Simulation summary

Crystal; Space group; Method; Volume [Å³/atom]
HgMn6Se7; I-4m2; MACE-MPA-0 (machine-learned potential); 27.3